Hf3VC2Si2 in P3m1 | PET-OMat-S (machine-learned potential) (remark: without LO-TO splitting) | highest Γ-point phonon frequency: 606 cm⁻¹